{"compound": "cadmium selenide", "space_group": "P6₃mc, hexagonal", "system": "wurtzite, uniaxial tension along [2-1-10], all other stress components relaxed", "method": "r2SCAN meta-GGA", "strain energy (at 23.1% tensile strain) [meV/atom]": 123.5}
{"compound": "monoclinic ZrO2", "space_group": "P21/c", "system": "N on O's site next to Si on Zr's site, charge 0, spin 1/2, on the O site with 4 Zr at a mean 2.21 Å, about C1 symmetry, nucleus: Zr with 6 O at 2.03 to 2.26 Å and 1 N at 2.46 Å, 2.46 Å from the atom with the most spin", "method": "PBEsol on HSE06 geometries", "remark": "this charge is never the stable one; the isotropic part lacks core polarization", "axial ⁹¹Zr hyperfine coupling b (A∥ = a + 2b) [MHz]": -3.04}
{"compound": "dangling bond on a Ga atom bonded to three As, with Cl added, near the interface of HfO₂ on GaAs(110)", "system": "in GaAs, 0.9 Å from interface 2 (lower (110) face of GaAs, against HfO₂)", "method": "HSE06 hybrid DFT", "remark": "one site in one model; the site was built around H, so may be tight; a lower structure may be missing; the passivant also bonds to other atoms; not checked against measurements", "passivation reaction energy (negative if exothermic) exchanging atoms with Cl2 molecules (Fermi level at mid-gap of GaAs) [eV]": -1.80, "passivation reaction energy (negative if exothermic) from HCl, releasing 1/2 H2 (Fermi level at mid-gap of GaAs) [eV]": -0.82}
{"compound": "SiO₂ on (110)-oriented Si₀.₇₅Ge₀.₂₅ strained to match the silicon lattice", "system": "O atom (bonded to 2 Si at 1.62 to 1.66 Å with an angle of 142°; 3.3 Å from the defect's centre; 0.9 Å into the amorphous SiO2 from the interface) at a Si dangling bond (backed by three Si, a centre of the Pb family) (charge 0; spin moment 1 μB; 0.8 Å into the Si0.75Ge0.25 from the interface) in a stack", "method": "r2SCAN ΔSCF on HSE06 geometries", "remark": "atoms' shifts narrowly missed their lab check; one small model of the interface; the mean of any spin-split line", "core-level O 1s binding-energy shift (relative to the same atom without the defect) [eV]": 0.00}
{"compound": "SrF₂(s)", "space_group": "Fm-3m", "system": "etch reaction SrF2(s) + 2 NH3(g) → Sr(NH2)2(g) + 2 HF(g)", "method": "ωB97M-V//r2SCAN+rVV10", "remark": "only r2SCAN+rVV10 has a lab check's verdict", "overall reaction energy per atom removed [eV]": 7.95}
{"compound": "F absorbed interstitially just under the Si-terminated Mo₃Si(110) surface", "system": "3 F adatoms per cell (4.4 nm⁻²), the most weakly bound one moved to its preferred subsurface site no deeper than 2.15 Å while the rest remain adsorbed", "method": "r2SCAN+rVV10 on rescaled rev-vdW-DF2 geometries", "remark": "the same calculation in rev-vdW-DF2 missed its lab check on pure metals", "energy relative to F on the surface [eV]": 5.15}
{"compound": "Mg substituted at the Ti position in non-crystalline TiSi", "system": "site-averaged", "method": "RPBE on r2SCAN geometries", "remark": "not checked against measurements; a learned potential made the glass; sites were chosen for an easy hop of the host's atom", "binding energy to a neighbouring Ti vacancy (positive if they attract) [eV]": 0.07}
{"compound": "Al3Ta", "space_group": "I4/mmm", "system": "Ta on Al's site paired with interstitial Al, lowest such form found, D022 structure", "method": "RPBE + dilute-defect thermodynamics", "remark": "not checked against measurements", "effective (Arrhenius) formation energy at 300 °C (stoichiometric crystal) [eV]": 4.98, "effective (Arrhenius) formation energy at 300 °C (0.2 at.% excess Ta) [eV]": 4.11}
{"compound": "a-InGaZnO₄ surface at a coverage of 6.9 OH/nm²", "system": "band of the rock of CH3 bonded to C (the highest in wavenumber of 4 such; one mode per cell) at the reacting site before the step O-AlMe(OiPr)* + H2O → O-Al(OH)(OiPr)* + CH4 (earlier: AlMe2(OiPr) monomer binds at O-H and loses Me as CH4), 1.2 nm² surface cell", "method": "DFT (PBEsol)", "remark": "not checked against measurements; one small patch, and a learned potential made the glass; rough, from few k-points", "infrared intensity (per cell, summed over both in-plane directions) [km/mol]": 24}
{"compound": "luzonite-type Ga₃AlAs₄", "system": "Nᵢ, atomically ordered alloy", "method": "r2SCAN meta-GGA", "distance from the N atom to its nearest neighbour, As (charge 0) [Å]": 1.81, "distance from the N atom to its nearest neighbour, Al (charge -1) [Å]": 1.83}
{"compound": "β-silicon nitride", "space_group": "P6₃/m, hexagonal", "system": "Cd_{Si}, charge -1, spin 1/2, about Cs symmetry, nucleus: N with 2 Si at 1.73 Å and 1 Cd at 2.14 Å, with the most spin", "method": "HSE06 hybrid DFT", "net p spin on the atom (in its PAW sphere) [electrons]": 0.495}
{"compound": "diamond cubic Si", "space_group": "Fd-3m", "system": "interstitial C next to interstitial N, net spin 1 μB at charge 0 and 0 μB at charge -1", "method": "HISS", "remark": "such barriers missed their lab check, and real ones can be far lower", "classical capture barrier from the configuration-coordinate curves (electron capture at charge 0) [eV]": 0.07, "Marcus capture barrier (electron capture at charge 0) [eV]": 0.07, "Marcus capture barrier (hole capture at charge -1) [eV]": 1.97}
{"compound": "amorphous In-Ga-Zn-O (In:Ga:Zn = 2:1:3)", "system": "O atom (bonded to 1 In, 1 Ga and 1 Zn; 2.86 Å from the defect) at an O vacancy (charge 0; the missing O was bonded to 1 Ga and 2 Zn; nearest metals Ga at 1.4 Å, Zn at 1.5 Å, Zn at 2.1 Å, Zn at 3.1 Å and In at 3.5 Å)", "method": "HSE06 on r2SCAN geometries", "remark": "such values missed their lab check; a learned potential made the glass", "quadrupole coupling C_Q of ¹⁷O [MHz]": 3.38}
{"compound": "beta-gallium oxide", "system": "Mn_{Ga}, charge -1, spin 5/2, on the Ga site with 6 O at a mean 2.00 Å, about Cs symmetry, nucleus: O with 2 Ga at 1.80 to 1.89 Å and 1 Mn at 2.09 Å, 2.09 Å from the atom with the most spin, mean of 2 alike", "method": "HSE06 hybrid DFT", "principal ¹⁷O hyperfine value (smallest in size) [MHz]": -6.95, "principal ¹⁷O hyperfine value (middle in size) [MHz]": -7.72, "principal ¹⁷O hyperfine value (largest in size) [MHz]": -10.6, "core-polarization part of the isotropic ¹⁷O hyperfine coupling [MHz]": 0.89}
{"compound": "amorphous In-Ga-Zn-O (In:Ga:Zn = 1:4:1)", "system": "In atom (with a share of the trapped electrons; neighbours O at 2.07, 2.18, 2.34 and 2.47 Å; nearest metal Ga at 2.64 Å; 1.81 Å from the defect) at an O vacancy (charge 0; the missing O was bonded to 1 In, 1 Ga and 1 Zn; nearest metals Ga at 1.5 Å, In at 1.8 Å, Zn at 2.5 Å, Ga at 3.3 Å and Ga at 3.5 Å)", "method": "r2SCAN meta-GGA", "remark": "such values missed their lab check, which had only other elements; a learned potential made the glass", "quadrupole coupling C_Q of ¹¹⁵In [MHz]": -372, "field-gradient asymmetry η": 0.71}
{"compound": "amorphous In-Ga-Zn-O (In:Ga:Zn = 2:3:1)", "system": "O atom (bonded to 2 Ga and 1 Zn; 3.10 Å from the defect) at an O vacancy (charge +2; the missing O was bonded to 1 In and 2 Ga; nearest metals Ga at 2.3 Å, Ga at 2.4 Å, In at 2.6 Å, Zn at 2.8 Å and Ga at 3.1 Å)", "method": "LAK on r2SCAN geometries", "remark": "such values missed their lab check; a learned potential made the glass; includes a lasting rearrangement of the glass; the sign means little, as η is near 1", "quadrupole coupling C_Q of ¹⁷O [MHz]": -3.83}
{"compound": "gaseous GaBr3", "system": "name: gallium tribromide", "method": "G0W0@ωB97X-D3(BJ)//ωB97X-D3(BJ)", "remark": "not checked against measurements", "binding energy of occupied level 2 (counted from the highest, with levels of like energy grouped) [eV]": 11.3, "binding energy of occupied level 3 (counted from the highest, with levels of like energy grouped) [eV]": 11.3, "binding energy of occupied level 4 (counted from the highest, with levels of like energy grouped) [eV]": 12.1, "binding energy of occupied level 5 (counted from the highest, with levels of like energy grouped) [eV]": 12.9, "binding energy of occupied level 6 (counted from the highest, with levels of like energy grouped) [eV]": 15.7, "binding energy of occupied level 7 (counted from the highest, with levels of like energy grouped) [eV]": 24.3}
{"compound": "HCOOH(ads) → CHOH(ads) + O(ads) on Ru(0001) at a F precoverage of 11.8 nm⁻²", "system": "supercell area of 1.02 nm²", "method": "optB88-vdW//rev-vdW-DF2", "remark": "not checked against measurements", "reaction energy (each species adsorbed separately) [eV]": 1.30}
{"compound": "W/Mg(0001) (single adatom, B step, triangular microfacet)", "method": "transition-state theory on r2SCAN+rVV10", "remark": "this method missed its lab check on barriers; the search for paths was incomplete; the adatom is metastable, as it's lower once it enters or rearranges the surface; a saddle lies slightly off the traced path; functionals disagree on its spin; only a scale, as the barrier is under 3 kT", "rate per path of hopping on the terrace (25 °C) [s⁻¹]": 7.1e+10, "rate per path of hopping on the terrace (100 °C) [s⁻¹]": 1.2e+11, "rate per path of hopping on the terrace (250 °C) [s⁻¹]": 2.4e+11, "rate per path of hopping on the terrace (400 °C) [s⁻¹]": 3.4e+11}
{"compound": "Br-adsorbed W(110) (θ = 7.1 Br/nm², initially adsorbate-free surface)", "system": "reaction HBr(g) → Br(surface) + 1/2 H2(g), 0.85 nm² supercell", "method": "rev-vdW-DF2//r2SCAN+rVV10", "remark": "r2SCAN+rVV10 missed its lab check", "mean reaction energy (from zero up to this coverage) [eV]": -2.01}
{"compound": "the gas-phase dissociative ionization e⁻ + B(SMe)3 → B(SMe)2 + SMe⁺ (rearranged) + 2 e⁻", "method": "r2SCAN-D4//ωB97X-D3(BJ)", "remark": "not checked against measurements", "thermochemical threshold energy at 0 K [eV]": 11.96}
{"compound": "fluorinated bixbyite In2O3(111), with 3.4 F per nm²", "system": "ligand transfer F* + Si(CH3)4 → CH3* + SiF(CH3)3, which hands CH3 to a top In atom (originally bonded to 3 O and 3 F), 1.78 nm² cell", "method": "r2SCAN+rVV10", "remark": "the reagent may bind far more strongly at the surface's O", "zero-point correction to the activation barrier (from the adsorbed state) [eV]": 0.00, "zero-point correction to the adsorption energy before reaction [eV]": 0}
{"compound": "hexagonal gallium nitride", "system": "(As_{N} + B_{Ga}) complex, spin magnetic moments of 0 and 1 μB in charge states +2 and +1, respectively", "method": "HSE06 + one-dimensional multiphonon theory", "remark": "one vibration describes it poorly; from an extrapolated curve; other routes probably dominate; depends on where the coupling is taken; such values missed their lab check badly, and real capture can be far faster", "direct multiphonon capture cross-section at 300 K (electron capture at charge +2) [cm²]": 2.1e-16, "direct multiphonon capture cross-section at 150 K (electron capture at charge +2) [cm²]": 1.8e-16, "direct multiphonon capture cross-section at 450 K (electron capture at charge +2) [cm²]": 2.9e-16, "direct multiphonon capture coefficient at 300 K (electron capture at charge +2) [cm³/s]": 5.5e-09, "activation energy of the capture cross-section near 300 K (electron capture at charge +2) [eV]": 0.02}
{"compound": "Al(CH₃CH(CH₂)CH₃)(Cp)(ads) → Al(Cp)(ads) + CH₃CH(CH₂)CH₃(ads) on NiAl(100) (Al termination)", "method": "harmonic transition-state theory on rev-vdW-DF2", "remark": "this method missed its lab check on barriers; an adsorbate's ring lies on the surface, and has nearly left its metal", "log10 of the forward rate constant in s⁻¹ (200 °C)": 6.3, "log10 of the forward rate constant in s⁻¹ (300 °C)": 7.4, "log10 of the forward rate constant in s⁻¹ (400 °C)": 8.1, "log10 of the backward rate constant in s⁻¹ (300 °C, per site at unit coverages)": 4.3}